Calculated properties

According to DLPNO-CCSD(T)/CBS//B3LYP-D4 plus ωB97M-V/SMD solvation, F⁻ attack on SiF3-CH2CH2SiH3 (a cluster representing SiC or SiCO) with Si–C cleavage in water (plus 3 explicit H2O, etchant conc. 1 M, proceeding associatively) (remark: this method missed its lab check) has a Gibbs energy of the reactant complex relative to the separated reactants (25 °C) of 31.4 kJ/mol, a Gibbs energy of the first transition state relative to the separated reactants (Si-F forms and Si-O forms, 25 °C) of 97.4 kJ/mol, a Gibbs energy of the intermediate relative to the separated reactants (adduct, 25 °C) of 25.2 kJ/mol, a Gibbs energy of the second transition state relative to the separated reactants (Si-C breaks and H transfer, 25 °C) of 131.0 kJ/mol and a Gibbs energy of the product complex relative to the separated reactants (25 °C) of -108.8 kJ/mol.
At the LC-ωPBE-D3(BJ)/SMD//B3LYP-D4 level, the aqueous cleavage of the Hf-N bond of Hf(OH)3-NH2 (a cluster model of the oxidised surface of a nitride of Hf) by water (3 further explicit waters, in pure water, hydrolysis) (remark: this method missed its lab check; includes the metal's uptake of water; the metal may hold too few waters) shows a Gibbs energy of the reactant complex relative to the separated reactants (25 °C) of -122.8 kJ/mol, a Gibbs energy of the transition state relative to the separated reactants (Hf-N breaks, 25 °C) of -69.7 kJ/mol and a Gibbs energy of the product complex relative to the separated reactants (25 °C) of -108.2 kJ/mol.
At the LC-ωPBE-D3(BJ)/SMD//B3LYP-D4 level, the oxidation of the Si-Si bond in the SiF3-SiF3 cluster (a model for silicon) by the HO2⁻ anion in aqueous medium (3 more waters included explicitly, 1 mol dm⁻³ etchant, oxidation proceeds stepwise) (remark: this method missed its lab check) shows a Gibbs energy of the reactant complex relative to the separated reactants (25 °C) of 19.9 kJ/mol, a Gibbs energy of the first transition state relative to the separated reactants (Si-O forms, 25 °C) of 23.5 kJ/mol, a Gibbs energy of the first intermediate relative to the separated reactants (adduct, 25 °C) of -101.8 kJ/mol, a Gibbs energy of the second transition state relative to the separated reactants (Si-O forms, 25 °C) of -86.6 kJ/mol, a Gibbs energy of the second intermediate relative to the separated reactants (adduct, 25 °C) of -98.3 kJ/mol and a Gibbs energy of the third transition state relative to the separated reactants (Si-O forms, Si-Si breaks, O-O breaks and 3 H transfers, 25 °C) of -51.6 kJ/mol.
According to r2SCAN-D4/SMD//B3LYP-D4, the Hf-O bond-breaking step in wet etching of HfO2 (modeled by the HfF3-OHf(OH)3 cluster) by liquid water (pure-water hydrolysis, 3 explicit water molecules added) (remark: this method missed its lab check; includes the metal's uptake of water; the metal may hold too few waters; forms with a further bridge, which can be much lower, were left out) has a Gibbs energy of the reactant complex relative to the separated reactants (25 °C) of -133.0 kJ/mol, a Gibbs energy of the transition state relative to the separated reactants (Hf-O breaks, 25 °C) of -74.0 kJ/mol and a Gibbs energy of the product complex relative to the separated reactants (25 °C) of -93.4 kJ/mol.
At the LC-ωPBE-D3(BJ)/SMD//B3LYP-D4 level, the aqueous cleavage of the Si-N bond of Si(NHSiH3)2(NH2)-NH2 (a cluster model of silicon nitride) by OH⁻ with N(CH3)4⁺ (3 further explicit waters, etchant at 1 mol/L, its parts already together, associative path) (remark: this method missed its lab check) shows a Gibbs energy of the reactant complex relative to the separated reactants (25 °C) of 19.8 kJ/mol, a Gibbs energy of the first transition state relative to the separated reactants (Si-O forms, 25 °C) of 51.6 kJ/mol, a Gibbs energy of the first intermediate relative to the separated reactants (adduct, 25 °C) of 26.6 kJ/mol, a Gibbs energy of the second intermediate relative to the separated reactants (adduct, 25 °C) of 11.6 kJ/mol, a Gibbs energy of the third transition state relative to the separated reactants (Si-N breaks, 25 °C) of 19.7 kJ/mol and a Gibbs energy of the product complex relative to the separated reactants (25 °C) of -49.4 kJ/mol.
According to ωB97M-V/C-PCM//B3LYP-D4, the aqueous cleavage of the Si-N bond of SiCl(OH)2-NHSiH3 (a cluster model of nitride with leftover Cl) by HF with H3PO4 (3 further explicit waters, etchant at 1 mol/L, its parts already together, associative path) (remark: this method missed its lab check) has a Gibbs energy of the reactant complex relative to the separated reactants (25 °C) of 15.6 kJ/mol, a Gibbs energy of the first intermediate relative to the separated reactants (adduct, 25 °C) of 52.9 kJ/mol, a Gibbs energy of the second intermediate relative to the separated reactants (adduct, 25 °C) of 14.2 kJ/mol, a Gibbs energy of the third transition state relative to the separated reactants (Si-F forms and 2 H transfers, 25 °C) of 44.5 kJ/mol, a Gibbs energy of the third intermediate relative to the separated reactants (adduct, 25 °C) of -17.0 kJ/mol and a Gibbs energy of the fourth transition state relative to the separated reactants (Si-O breaks, 25 °C) of 29.4 kJ/mol.
According to ωB97M-V/SMD//B3LYP-D4, aqueous Ge–N bond cleavage by HF and H3O⁺ in the GeF3-NHGe(OH)3 cluster model of an oxidized germanium nitride surface (extra explicit H2O: 3, etchant: 1 mol/L, preassociated, mechanism: associative) (remark: this method missed its lab check) has a Gibbs energy of the reactant complex relative to the separated reactants (25 °C) of 30.5 kJ/mol, a Gibbs energy of the first intermediate relative to the separated reactants (adduct, 25 °C) of 4.0 kJ/mol, a Gibbs energy of the second transition state relative to the separated reactants (3 H transfers, 25 °C) of 11.5 kJ/mol, a Gibbs energy of the second intermediate relative to the separated reactants (adduct, 25 °C) of -15.8 kJ/mol, a Gibbs energy of the third transition state relative to the separated reactants (Ge-F forms and 2 H transfers, 25 °C) of -9.1 kJ/mol and a Gibbs energy of the third intermediate relative to the separated reactants (adduct, 25 °C) of -65.2 kJ/mol.
At the LC-ωPBE-D3(BJ)/SMD//B3LYP-D4 level, the cleavage of the W–O bond by aqueous Cl⁻ in the WO2(OH)-OWO2OH cluster model of WO3 (with 3 extra explicit water molecules and 1 M etchant, route where the new group first attaches to the metal) (remark: this method missed its lab check; includes the metal's uptake of water; the metal may hold too few waters; forms with a further bridge, which can be much lower, were left out) shows a Gibbs energy of the reactant complex relative to the separated reactants (25 °C) of -47.4 kJ/mol, a Gibbs energy of the first transition state relative to the separated reactants (W-Cl forms, 25 °C) of -42.0 kJ/mol, a Gibbs energy of the intermediate relative to the separated reactants (with the bond whole and a new group other than water on the metal, 25 °C) of -53.5 kJ/mol and a Gibbs energy of the product complex relative to the separated reactants (25 °C) of -12.3 kJ/mol.
At the PBE0-D3(BJ)/SMD//B3LYP-D4 level, the aqueous cleavage of the Si-Sb bond of SiH2(OH)-SbH2 (a cluster model of antimony-doped silicon) by F⁻ with NH4⁺ (extra explicit H2O: 3, etchant: 1 mol/L, preassociated, mechanism: associative) (remark: this method missed its lab check) shows a Gibbs energy of the reactant complex relative to the separated reactants (25 °C) of 15.4 kJ/mol, a Gibbs energy of the first intermediate relative to the separated reactants (adduct, 25 °C) of 20.9 kJ/mol, a Gibbs energy of the second intermediate relative to the separated reactants (with the bond broken and a new group on the center, 25 °C) of 10.3 kJ/mol, a Gibbs energy of the third transition state relative to the separated reactants (H transfer, 25 °C) of 23.0 kJ/mol and a Gibbs energy of the product complex relative to the separated reactants (25 °C) of -35.9 kJ/mol.
At the LC-ωPBE-D3(BJ)/SMD//B3LYP-D4 level, the aqueous oxidation of the Si-Si bond of Si(OH)2-Si on an edge of a ten-atom cage cut from silicon and capped with H, as on a (100) face (a cluster model of silicon) by H2SO5 (3 further explicit waters, etchant at 1 mol/L, its parts already together, multistep oxidation) (remark: this method missed its lab check) shows a Gibbs energy of the reactant complex relative to the separated reactants (25 °C) of 14.9 kJ/mol, a Gibbs energy of the first transition state relative to the separated reactants (Si-O forms and H transfer, 25 °C) of 75.8 kJ/mol, a Gibbs energy of the intermediate relative to the separated reactants (adduct, 25 °C) of 47.3 kJ/mol, a Gibbs energy of the second transition state relative to the separated reactants (Si-O forms, Si-Si breaks, O-O breaks and 2 H transfers, 25 °C) of 95.6 kJ/mol and a Gibbs energy of the product complex relative to the separated reactants (25 °C) of -501.1 kJ/mol.
At the r2SCAN-D4/SMD//B3LYP-D4 level, aqueous-phase Si–N bond scission by F⁻/NH4⁺ in the SiN_x model cluster SiH(OH)2-NHSiH3 (extra explicit H2O: 3, etchant: 1 mol/L, preassociated, mechanism: associative) (remark: this method missed its lab check) shows a Gibbs energy of the reactant complex relative to the separated reactants (25 °C) of 9.3 kJ/mol, a Gibbs energy of the first transition state relative to the separated reactants (Si-F forms, 25 °C) of 34.4 kJ/mol, a Gibbs energy of the first intermediate relative to the separated reactants (adduct, 25 °C) of 24.4 kJ/mol, a Gibbs energy of the second transition state relative to the separated reactants (H transfer, 25 °C) of 42.2 kJ/mol, a Gibbs energy of the second intermediate relative to the separated reactants (adduct, 25 °C) of 11.4 kJ/mol and a Gibbs energy of the third transition state relative to the separated reactants (Si-N breaks and H transfer, 25 °C) of 7.6 kJ/mol.
At the DLPNO-CCSD(T)/CBS//B3LYP-D4 plus ωB97M-V/SMD solvation level, the reaction of the OH⁻ anion with Si(OSiH3)F2–OSiH3 (model compound for SiO2) that cleaves the Si–O linkage in water (cluster-continuum, 1 added explicit waters, etchant at 1 M, addition–elimination via an adduct) (remark: this method missed its lab check; with so few waters the separated reactants lie too high, so the etchant seems too reactive) shows a Gibbs energy of the reactant complex relative to the separated reactants (25 °C) of 27.6 kJ/mol, a Gibbs energy of the intermediate relative to the separated reactants (adduct, 25 °C) of -78.3 kJ/mol, a Gibbs energy of the second transition state relative to the separated reactants (Si-O breaks and H transfer, 25 °C) of -15.0 kJ/mol and a Gibbs energy of the product complex relative to the separated reactants (25 °C) of -67.5 kJ/mol.